At the PBE level, CdZnC4N4S4 [No. 82] shows an average electron effective mass of 5.00 mₑ.
According to PBEsol, SrCaSn2O6 (strontium calcium tin oxide) [No. 225] (pressurized to 2.5 GPa) has an average electron effective mass of 0.22 mₑ.
According to GLLB-SC, CaZn2P2 (calcium zinc phosphide) [No. 164] (-1.5% equibiaxial strain in (11-20)) has an average electron effective mass of 0.32 mₑ.
According to LDA, alpha-GaPO4 [P3121] (+1.2% biaxial strain in the (0001) plane) has an average electron effective mass of 0.55 mₑ.
According to LDA, a sheet of HfZrS4 (remark: doubtful) has an average electron effective mass of 0.43 mₑ.
At the LDA level, rutile-type NiF2 shows an average electron effective mass of 2.21 mₑ.
At the PBE level, Ba4SrZr5O15 (barium strontium zirconium oxide) [No. 65] ((001)-plane biaxial strain: +2.25%, cell clamped out of plane) shows an average electron effective mass of 0.54 mₑ.
At the PBEsol level, Cd4SSe3 [No. 8] (+3% strain along the [010] axis, no transverse cell relaxation) shows an average electron effective mass of 0.06 mₑ.
At the GLLB-SC level, RbAu3Se2 (rubidium gold selenide) [No. 164] (+2.4% equibiaxial strain in (0001)) shows an average electron effective mass of 0.37 mₑ.
At the PBE+D3(BJ) level, InAl3N4 (indium aluminum nitride) [No. 8] (+1% [001] uniaxial strain) shows an average electron effective mass of 0.24 mₑ.
At the LDA level, α-SnCN2H5I3 [No. 38] (+3% strain along the [010] axis, no transverse cell relaxation) shows an average electron effective mass of 0.44 mₑ.
At the r2SCAN level, YNbO4 (yttrium niobium oxide) [No. 115] (remark: doubtful) shows an average electron effective mass of 0.69 mₑ.